Computed values

compound  space group  system  method  remark  conduction-band effective mass [m0]
calcium zinc phosphide CaZnP  C2/m, monoclinic  -  PBEsol+D3(BJ)  -  0.43
CsZnInP2  C2/m  -  r2SCAN+D3(BJ)-ATM  -  0.39
potassium silver zirconium sulfide KAg₃ZrS₄  P-43m, cubic  -  MS-PBEl  -  0.34
lead cadmium mercury selenide PbCd₂HgSe₄  I-42m, tetragonal  -  r2SCAN  -  0.98
AlGa3Se2S2Te2  P1  -  PBEsol  doubtful  0.34
AlSiTe  R-3m, rhombohedral  two-dimensional structure, 2-layer-thick film  HSE06  -  1.20
ScTeI  Pmmn, orthorhombic  two-dimensional structure, 2-layer-thick film  LDA  doubtful  0.61
WMo₃Se₄Te₄  Cm, monoclinic  two-dimensional structure, 2-layer-thick film  rVV10  -  0.60
lead strontium calcium telluride Pb₂SrCaTe₄  P2/m, monoclinic  -  HSE06  -  0.21
rubidium potassium copper phosphide Rb₃K₂CuP₂  R-3m, rhombohedral  -  r2SCAN+D4+SOC  -  0.26
MgZnAl4O8  Amm2  -  PBEsol  -  0.38
Mg₂GeSiO₆  P2₁/c, monoclinic  -  LDA  -  0.48
In₂TeSe  Cm, monoclinic  two-dimensional structure, 4-layer-thick film  HISS  -  0.27
Cs₄Sb₂O₅  Cm, monoclinic  -  LAK  -  0.92
SrZnBiH  P3m1  -  r2SCAN  -  0.06
Cs₃Bi₃S₃TeSe₂  Cm, monoclinic  -  PBEsol  -  0.18
magnesium silver tin selenide MgAg₂SnSe₄  I-42m, tetragonal  -  r2SCAN  -  0.10
Sr2AcYO4I2  Amm2  -  TASK  doubtful  0.98
AuGaBrI3  P1  -  rev-vdW-DF2  -  0.36
NbCl3Br  C2/m  -  rev-vdW-DF2  -  1.92
LaH₂I  R-3m, rhombohedral  -  MGGAC  -  1.85
2H-AuAlO₂  P6₃/mmc, hexagonal  -  PBEsol  -  0.56
cadmium zinc sulfide Cd₄ZnS₅  I-4, tetragonal  -  PBEsol  -  0.12
strontium zinc fluoride SrZn₂F₆  P-31m, trigonal  -  r2SCAN+D3(BJ)-ATM  -  0.53
GeTiO4  Pmmm  -  SCAN+rVV10  -  0.64
RbCdInI4Br2  C2  -  HSE06  -  0.56
BiAsSe3  R3m  -  r2SCAN  -  0.21
Cs₂KMoBr₃Cl₃  Fmm2, orthorhombic  -  PBEsol  doubtful  1.62
In₂Al₂PSbAs₂  Cmm2, orthorhombic  -  PBEsol  -  0.06
TeO₃  C2/m, monoclinic  two-dimensional structure, 3-layer-thick film  rVV10  -  0.42
WMoSSe3  P21/m  sheet, 1 layer  TM  doubtful  0.44
InGeS3  C2/m  -  rVV10  -  0.30